Calculated properties

formula; system; functional; remark; base-10 logarithm of the per-site net rate in s⁻¹ at 150 °C, assuming no competing reactions; base-10 logarithm of the per-site net rate in s⁻¹ at 250 °C, assuming no competing reactions; base-10 logarithm of the per-site net rate in s⁻¹ at 350 °C, assuming no competing reactions
a-HfO2 with a surface OH coverage of 6.7 per nm²; "reaction O-H* + Hf(NMe2)4 → O-Hf(NMe2)3* + HNMe2 (Hf(NMe2)4 = tetrakis(dimethylamido)hafnium) at a full inhibitor layer of isopropanol (bound by iPrOH + OH* → C3H7O* + H2O; 5.0 per nm²), 10 Pa gas pressure, 1.19 nm² cell"; transition-state theory on optB88-vdW//r2SCAN+rVV10; "not checked against measurements; from a constrained structure, not a true saddle; one patch of a glass that a learned potential made; the final products' energy is unknown; with estimated vibrations"; -47.0; -39.0; -33.6